1. amorphous In-Ga-Zn oxide (In:Ga:Zn = 1:3:6), Zn atom (neighbours O at 2.01, 2.02, 2.04 and 2.07 Å; H at 1.69 Å; nearest metal Ga at 2.76 Å; 1.69 Å from the defect) at interstitial H (charge -1; as H on metal; nearest metals Zn at 1.7 Å, Ga at 1.7 Å, Zn at 2.5 Å, Zn at 2.9 Å and Zn at 3.1 Å): HSE06 on r²SCAN geometries (remark: such values missed their lab check; a learned potential made the glass; usually not the lowest form at this charge) ⁶⁷Zn quadrupolar coupling constant C_Q 12.6 MHz, electric-field-gradient (EFG) asymmetry η 0.47
2. a-InGaZnO4 cooled at a rate of 3 × 10¹² K/s, Zn atom (bonded to 5 O; 2.44 Å from the defect) at interstitial H (charge -1; as a hydroxyl; nearest metals Ga at 2.4 Å, Zn at 2.4 Å, In at 2.5 Å, In at 2.8 Å and Ga at 3.3 Å): LAK on r²SCAN geometries (remark: such values missed their lab check; a learned potential made the glass; it may ionize in a larger cell; metals trap two of the electrons, and in HSE06 such forms are almost never as stable as charge +1; includes a lasting rearrangement of the glass) ⁶⁷Zn quadrupolar coupling constant C_Q -19.1 MHz
3. a-GaZnO (Ga:Zn = 1:5), Zn atom (bonded to 4 O; 3.49 Å from the defect) at an O vacancy holding one H (charge -1; as H on metal; the missing O was bonded to 4 Zn; nearest metals Zn at 1.6 Å, Zn at 1.8 Å, Zn at 1.8 Å, Zn at 2.5 Å and Zn at 3.4 Å): LAK on r²SCAN geometries (remark: such values missed their lab check; a learned potential made the glass; metals trap two of the electrons, and in HSE06 such forms are almost never as stable as charge +1) ⁶⁷Zn quadrupolar coupling constant C_Q -15.5 MHz
4. amorphous In-Zn oxide (In:Zn = 5:1), Zn atom (bonded to 5 O; 2.88 Å from the defect) at an O vacancy (charge 0; the missing O was bonded to 3 In; nearest metals In at 1.5 Å, In at 1.9 Å, In at 2.7 Å, In at 2.8 Å and Zn at 2.9 Å): r2SCAN (remark: such values missed their lab check; a learned potential made the glass) ⁶⁷Zn quadrupolar coupling constant C_Q 17.4 MHz, electric-field-gradient (EFG) asymmetry η 0.81
5. amorphous In-Zn oxide (In:Zn = 1:3), Zn atom (bonded to 4 O at 1.85 to 2.21 Å), defect-free, quenched sample 6: r2SCAN (remark: such values missed their lab check; a learned potential made the glass) ⁶⁷Zn quadrupolar coupling constant C_Q -37.6 MHz, electric-field-gradient (EFG) asymmetry η 0.47
6. a-InZnO (In:Zn = 2:1), Zn atom (bonded to 4 O at 1.90 to 2.09 Å) (the lower in coupling of 2 such), pristine structure from quench run 7: HSE06 on r²SCAN geometries (remark: such values missed their lab check; a learned potential made the glass) ⁶⁷Zn quadrupolar coupling constant C_Q -26.5 MHz
7. a-GaZnO (Ga:Zn = 1:2), Zn atom (bonded to 4 O at 1.95 to 2.12 Å), pristine structure from quench run 5: r2SCAN (remark: such values missed their lab check; a learned potential made the glass) ⁶⁷Zn quadrupolar coupling constant C_Q 24.4 MHz, electric-field-gradient (EFG) asymmetry η 0.74
8. amorphous In-Ga-Zn oxide (In:Ga:Zn = 2:1:2), Zn atom (bonded to 4 O; 3.11 Å from the defect) at interstitial H (charge -1; as a hydroxyl; nearest metals Zn at 2.4 Å, In at 2.5 Å, Zn at 2.7 Å, In at 2.9 Å and In at 3.0 Å): r2SCAN (remark: such values missed their lab check; a learned potential made the glass; it may ionize in a larger cell; metals trap two of the electrons, and in HSE06 such forms are almost never as stable as charge +1) ⁶⁷Zn quadrupolar coupling constant C_Q 21.8 MHz, electric-field-gradient (EFG) asymmetry η 0.06
9. a-InZnO (In:Zn = 1:2), Zn atom (bonded to 4 O and 1 H; to 4 O without the defect; 2.00 Å from the defect) at interstitial H (charge -1; as H on metal; nearest metals In at 1.9 Å, Zn at 2.0 Å, In at 2.2 Å, In at 3.2 Å and In at 3.2 Å): HSE06 on r²SCAN geometries (remark: such values missed their lab check; a learned potential made the glass; usually not the lowest form at this charge) ⁶⁷Zn quadrupolar coupling constant C_Q -19.8 MHz
10. a-GaZnO (Ga:Zn = 1:1), Zn atom (bonded to 4 O; 2.22 Å from the defect) at interstitial H (charge -1; as a hydroxyl; nearest metals Zn at 2.2 Å, Zn at 2.3 Å, Zn at 2.4 Å, Zn at 2.5 Å and Zn at 2.8 Å): HSE06 on r²SCAN geometries (remark: such values missed their lab check; a learned potential made the glass; metals trap two of the electrons; includes a lasting rearrangement of the glass; the sign means little, as η is near 1) ⁶⁷Zn quadrupolar coupling constant C_Q 17.8 MHz
11. amorphous In-Ga-Zn-O (In:Ga:Zn = 1:1:4), Zn atom (bonded to 4 O at 1.90 to 2.13 Å), pristine structure from quench run 5: HSE06 on r²SCAN geometries (remark: such values missed their lab check; a learned potential made the glass) ⁶⁷Zn quadrupolar coupling constant C_Q 46.7 MHz
12. amorphous In-Zn oxide (In:Zn = 1:5), Zn atom (bonded to 4 O; 3.50 Å from the defect) at an O vacancy holding two H (charge +2; as one H on metal and a hydroxyl; the missing O was bonded to 2 In and 2 Zn; nearest metals Zn at 1.8 Å, In at 2.4 Å, In at 2.4 Å, Zn at 2.8 Å and Zn at 3.6 Å): HSE06 on r²SCAN geometries (remark: such values missed their lab check; a learned potential made the glass) ⁶⁷Zn quadrupolar coupling constant C_Q 14.3 MHz